Calculated properties

Butanethiol adsorbed on α-cristobalite SiO₂(101) surface with 4.9 NH₂ groups per nm² (surface cell area 1.63 nm², p = 10 Pa) was studied in transition-state theory on ωB97M-V//r²SCAN+rVV10 (remark: not checked against measurements; the slab has a lower form; the surface is metastable, as it has a lower form), where its log10(θ) at adsorption-desorption equilibrium for the intact molecule, 250 °C, reactions ignored equals -7.2. Within transition-state theory on optB88-vdW//r²SCAN+rVV10, bis(tert-butylimido)bis(dimethylamido)molybdenum adsorbed on a full inhibitor layer of ethanol (bound by EtOH → C2H5O* + ½ H2; 6.7 per nm²), less one molecule per cell, on bare W(110) (1.48 nm² cell, gas at 10 Pa) (remark: not checked against measurements; the reference layer relaxed to a lower form; with estimated vibrations) is found to have a log10(θ) at adsorption-desorption equilibrium for the intact molecule, 250 °C, reactions ignored of -6.6. Within transition-state theory on optB88-vdW//r²SCAN+rVV10, trimethylgallium adsorbed on a full inhibitor layer of (dimethylamino)trimethylsilane (bound by SiMe3(NMe2) + H* → SiC3H9* + C2H7N; 2.7 per nm²), less one molecule per cell, on amorphous Al2O3 with 7.2 OH per nm² (1.11 nm² cell, gas at 10 Pa) (remark: not checked against measurements; one patch of a glass that a learned potential made; the slab has a lower form; with estimated vibrations) is found to have a log10(θ) at adsorption-desorption equilibrium for the intact molecule, 250 °C, reactions ignored of -2.9. Within transition-state theory on r²SCAN+rVV10, bis(ethylcyclopentadienyl)ruthenium adsorbed on a full inhibitor layer of butylphosphonic acid (bound by BuPO3H2 + OH* → PC4H10O3* + H2O; 3.3 per nm²), less one molecule per cell, on a-HfO₂ with a surface OH coverage of 6.7 per nm² (surface cell area 1.19 nm², p = 10 Pa) (remark: not checked against measurements; one patch of a glass that a learned potential made; with estimated vibrations) is found to have a log10(θ) at adsorption-desorption equilibrium for the intact molecule, 250 °C, reactions ignored of -1.7. Within transition-state theory on r²SCAN+rVV10, tricarbonyl(trimethylenemethane)ruthenium adsorbed on a full inhibitor layer of pivalic acid (bound by tBuCOOH → C5H9O2* + ½ H2; 3.4 per nm²) on bare (111) face of copper (surface cell area 1.48 nm², p = 10 Pa) (remark: not checked against measurements; with estimated vibrations) is found to have a log10(θ) at adsorption-desorption equilibrium for the intact molecule, 250 °C, reactions ignored of -10.1. Tricarbonyl(trimethylenemethane)ruthenium adsorbed on a full inhibitor layer of 3-hexyne (bound by hexyne + H* → C6H11*; 2.8 per nm²), less one molecule per cell, on Cu₂O(100) model of the Cu native oxide, with 5.6 bridging OH sites per nm² (surface cell area 1.43 nm², p = 10 Pa) was studied in transition-state theory on r²SCAN+rVV10 (remark: not checked against measurements; with estimated vibrations), where its log10(θ) at adsorption-desorption equilibrium for the intact molecule, 250 °C, reactions ignored equals -6.4. (benzene)(1,3-cyclohexadiene)ruthenium adsorbed on a full inhibitor layer of aniline (bound by aniline → C6H6N* + ½ H2; 4.5 per nm²) on bare TiN(100) slab (surface cell area 1.78 nm², p = 10 Pa) was studied in transition-state theory on r²SCAN+rVV10 (remark: not checked against measurements; with estimated vibrations), where its log10(θ) at adsorption-desorption equilibrium for the intact molecule, 250 °C, reactions ignored equals -9.2. Within transition-state theory on r²SCAN+rVV10, bis(ethylcyclopentadienyl)ruthenium adsorbed on a full inhibitor layer of butanal (bound by butanal → C4H7O* + ½ H2; 5.9 per nm²), less one molecule per cell, on bare (110) face of molybdenum (surface cell area 1.54 nm², p = 10 Pa) (remark: not checked against measurements; with estimated vibrations) is found to have a log10(θ) at adsorption-desorption equilibrium for the intact molecule, 250 °C, reactions ignored of -8.4. Within transition-state theory on optB88-vdW//r²SCAN+rVV10, tetrakis(dimethylamido)hafnium adsorbed on a full inhibitor layer of aniline (bound by aniline → C6H6N* + ½ H2; 2.0 per nm²) on bare Co(0001) (1.47 nm² cell, gas at 10 Pa) (remark: not checked against measurements; the inhibitors move aside, over an unknown barrier; with estimated vibrations) is found to have a log10(θ) at adsorption-desorption equilibrium for the intact molecule, 250 °C, reactions ignored of -3.7. Within transition-state theory on optB88-vdW//r²SCAN+rVV10, (2,4-dimethylpentadienyl)(ethylcyclopentadienyl)ruthenium adsorbed on a full inhibitor layer of trimethoxy(propyl)silane (bound by Si(nPr)(OMe)3 → SiC6H15O3* + ½ H2; 1.9 per nm²), less one molecule per cell, on bare (0001) face of ruthenium (surface cell area 1.57 nm², p = 10 Pa) (remark: not checked against measurements; with estimated vibrations) is found to have a log10(θ) at adsorption-desorption equilibrium for the intact molecule, 250 °C, reactions ignored of -1.2. Within transition-state theory on r²SCAN+rVV10, trichloro(cyclopentadienyl)hafnium adsorbed on a full inhibitor layer of acetic acid (bound by AcOH + NH2* → C2H3O2* + NH3; 4.3 per nm²) on amorphous Si3N4 with 4.3 NH2 and 4.3 NH per nm² (1.16 nm² cell, gas at 10 Pa) (remark: not checked against measurements; one patch of a glass that a learned potential made; the slab has a lower form; with estimated vibrations) is found to have a log10(θ) at adsorption-desorption equilibrium for the intact molecule, 250 °C, reactions ignored of -7.1. Bis(acetylacetonato)dicarbonylruthenium adsorbed on amorphous Ta2O5 with 4.7 OH per nm² (1.27 nm² cell, gas at 10 Pa) was studied in transition-state theory on ωB97M-V//r²SCAN+rVV10 (remark: not checked against measurements; crowded by its periodic images; one patch of a glass that a learned potential made; the slab has a lower form), where its log10(θ) at adsorption-desorption equilibrium for the intact molecule, 250 °C, reactions ignored equals -0.8. Within transition-state theory on r²SCAN+rVV10, HfCl4 adsorbed on a full inhibitor layer of aniline (bound by aniline → C6H6N* + H*; 4.5 per nm²), less one molecule per cell, on bare TiSi₂ (C54) (001) (surface cell area 1.57 nm², p = 10 Pa) (remark: not checked against measurements; the slab has a lower form; with estimated vibrations) is found to have a log10(θ) at adsorption-desorption equilibrium for the intact molecule, 250 °C, reactions ignored of -7.3. Within transition-state theory on r²SCAN+rVV10, MoO2Cl2 adsorbed on a full inhibitor layer of butylphosphonic acid (bound by BuPO3H2 + OH* → PC4H10O3* + H2O; 4.5 per nm²) on hydroxylated monoclinic ZrO₂(1̄11) facet bearing 4.5 bridging OH groups per square nanometer (surface cell area 1.33 nm², p = 10 Pa) (remark: not checked against measurements; the reference layer relaxed to a lower form; with estimated vibrations) is found to have a log10(θ) at adsorption-desorption equilibrium for the intact molecule, 400 °C, reactions ignored of -9.5. Butylphosphonic acid adsorbed on amorphous MoO₃ with an OH density of 4.1 nm⁻², as a model of native Mo oxide (surface cell area 1.46 nm², p = 10 Pa) was studied in transition-state theory on r²SCAN+rVV10 (remark: not checked against measurements; one patch of a glass that a learned potential made), where its log10(θ) at adsorption-desorption equilibrium for the intact molecule, 250 °C, reactions ignored equals 0.0. Within transition-state theory on HSE06-D3(BJ)//r²SCAN+rVV10, H2 adsorbed on Si(100)-(2×1), with one H on each dimer atom, carrying the product of MoO2Br2 → MoOBr2(H)* + O* (with what it took from the surface in brackets) (surface cell area 1.18 nm², p = 10 Pa) (remark: not checked against measurements) is found to have a log10(θ) at adsorption-desorption equilibrium for the intact molecule, 250 °C, reactions ignored of -6.9. Within transition-state theory on HSE06-D3(BJ)//r²SCAN+rVV10, butanethiol adsorbed on amorphous Si₂N₂O (1.7 NH₂/nm², 3.4 OH/nm², 3.4 NH/nm²) (surface cell area 1.18 nm², p = 10 Pa) (remark: not checked against measurements; one patch of a glass that a learned potential made; the slab has a lower form) is found to have a log10(θ) at adsorption-desorption equilibrium for the intact molecule, 250 °C, reactions ignored of -5.9.